Computed values

We ran DFT (r2SCAN) on Ba₄Au₂O (I4/mmm, no. 139) and found that its enthalpy of formation is -1.23 eV atom⁻¹. When Nb_V in VFe₄Au (F-43m, no. 216) (1/4 substitution) is calculated with DFT-PBEsol (remark: doubtful), the mean density of states in a window of roughly ±0.4 eV centred on E_F is 0.760 states/eV per atom, the degree of spin polarisation around E_F is -13.84 %, the net magnetic moment of the simulation cell (spin only) is 24.61 μ_B and the largest atomic spin magnetic moment is 1.849 μ_B. We ran hybrid DFT (HSE06) on LaPb (001) (I4₁/amd, no. 141) (d_slab = 5.5 Å) (remark: doubtful) and found that its work function Φ is 2.66 eV. We ran hybrid DFT (HSE06) on Tl₂PtCl₄Br₂ (101) (I4/mmm, no. 139) (d_slab = 11.4 Å) and found that its computed band gap E_g is 2.69 eV. When V₃Ni₄Si₄ (Immm, no. 71) is calculated with DFT (LDA), the mean density of states in a window of roughly ±0.4 eV centred on E_F is 0.863 states/eV per atom. When ordered Ge₂.₅Si₁.₅C (100) (Imm2, no. 44) (d_slab = 3.6 Å) is calculated with DFT (r2SCAN), the work function Φ is 4.53 eV. When ordered Ba₀.₅Sr₁.₅Zn (110) (P4mm, no. 99) (d_slab = 11.1 Å) is calculated with r2SCAN+SOC (remark: doubtful), the mean density of states in a window of roughly ±0.2 eV centred on E_F is 1.042 states/eV per atom. When In6GaAlP8 (R3m) is calculated with DFT (r2SCAN), the length of lattice vector a is 4.097 Å and the unit cell dimension c is 80.50 Å. We ran BLYP on a neutral Si vacancy (next to 4 Si) in a sheet of Si2Se (24-atom cell) (remark: doubtful) and found that its E_vac − E_VBM is 4.81 eV. When SrFe₂ZrO₆ (Pmn2₁, no. 31) is calculated with DFT (r2SCAN) (remark: not the ground state), the mean density of states in a window of roughly ±0.4 eV centred on E_F is 0.267 states/eV per atom, the degree of spin polarisation around E_F is -43.38 % and the largest atomic spin magnetic moment is 4.092 μ_B. We ran DFT-PBEsol on Cs₂RbNa₁₅As₆ (P31m, no. 157) and found that its computed band gap E_g is 0.00 eV. We ran PET-MAD-S 1.6 (machine-learned potential) on Pd₈SnSb₂ (C2/m, no. 12) and found that its compression modulus is 129 GPa. We ran DFT (r2SCAN) on neutral Va_Rb in Rb₂LiVBr₆ (P-3m1, no. 164) (supercell of 30 atoms) and found that its degree of spin polarisation around E_F is 97.99 %, its net magnetic moment of the simulation cell (spin only) is 5 μ_B and its largest atomic spin magnetic moment is 1.669 μ_B. We ran hybrid DFT (HSE06) on Br_Cl (site 2 of 2) in SrTl₂SnCl₆ (R3, no. 146) (1/18 substitution) and found that its computed largest spacing between adjacent energy levels near the Fermi level is 4.282 eV and its computed HOMO-LUMO gap is 4.282 eV. We ran MACE-MPA-0 (machine-learned potential) on CrMo₂WPt₄Pd₄ (Pmm2, no. 25) and found that its enthalpy of formation is -0.22 eV atom⁻¹. We ran DFT (r2SCAN) on Pb₃Sn₂S₄Se (100) (I4mm, no. 107) (d_slab = 6.2 Å) and found that its surface formation energy is 0.42 J/m².